Calculated properties

With DFT-PBEsol, we obtain for PbS<sub>2</sub>O<sub>5</sub> (#14) a lattice parameter along the a axis of 4.476 angstrom, a unit-cell edge length b of 9.257 angstrom, a c-axis lattice parameter of 11.98 angstrom, a theoretical density of 4.968 g/cm3, a ⟨d<sub>NN</sub>⟩ of 1.656 angstrom and a β angle of the conventional unit cell of 108.9 degrees.